Calculated properties

crystal	symmetry	method	atomic volume [A^3/atom]
Y2Ni3	Fdd2	DFT (r2SCAN)	17.4